Q: What does r²SCAN+rVV10 give for orthorhombic C<sub>17</sub>H<sub>12</sub>Mn<sub>2</sub>O<sub>5</sub> (Pmn2<sub>1</sub>)?
A: The formation energy is -0.25 eV/atom.